* Cl5MnPu (C2/c): r2SCAN+U+rVV10 shifted to the HSE06 gap refractive index along the b axis at 589 nm 1.70, n(589 nm) at 13° from the a axis 1.71, 589 nm refractive index for polarization 41° off the c-axis 1.75
* AgLiNpO5 (C2/c): r2SCAN shifted to the HSE06 gap refractive index n_c at 589 nm 1.33, refractive index along the b axis at 589 nm 1.80, refractive index at 589 nm normal to the bc plane 2.23
* CdO6PuRh (P-31c): r2SCAN shifted to the HSE06 gap refractive index at 589 nm (E ⊥ c) 3.23, refractive index n_c at 589 nm 2.72
* Ba2F8Pb (Cm): r2SCAN shifted to the HSE06 gap 589 nm refractive index for polarization 21° off the c-axis 1.62, n(589 nm) at 15° from the a axis 1.63, refractive index along the b axis at 589 nm 1.64
* AuF6Sr (C2/m): r2SCAN shifted to the HSE06 gap n(589 nm) at 16° from the a axis 1.78, refractive index along the b axis at 589 nm 1.94, 589 nm refractive index for polarization 35° off the c-axis 2.39
* F6Ga2Ti (C2/m): r2SCAN+U+rVV10 shifted to the HSE06 gap refractive index along the b axis at 589 nm 1.86, 589 nm refractive index for polarization 27° off the c-axis 1.87, n(589 nm) at 26° from the a axis 2.11
* AcNpO4 (C2/c): r2SCAN shifted to the HSE06 gap 589 nm refractive index for polarization 54° off the c-axis 1.97, refractive index along the b axis at 589 nm 2.17, n(589 nm) at 14° from the a axis 2.27
* CaCl8Pb2Sn (P2/m): r2SCAN shifted to the HSE06 gap+SOC 589 nm refractive index for polarization 24° off the c-axis 2.07, n(589 nm) at 23° from the a axis 2.09, refractive index along the b axis at 589 nm 2.11